Q: What does r²SCAN give for a Mg dopant on a B site (Mg_{B}) in BN (space group F4̄3m) (+1 charge state with 2 unpaired e⁻) (remark: rough, as its spin state depends on the k-points; sensitive to a small gap between the defect's levels)?
A: The spring constant for stretching between magnesium and the closest nitrogen atom is 20.9 eV/Å² and the radial force constant kr between Mg and each of the 2nd to 4th closest neighbouring N atoms is 16.1 eV/Å².